Computed values

Q: What does GGA-PBEsol give for PbCdSSe (space group R3m) (remark: without LO-TO splitting)?
A: The highest Γ-point phonon frequency is 203 1/cm.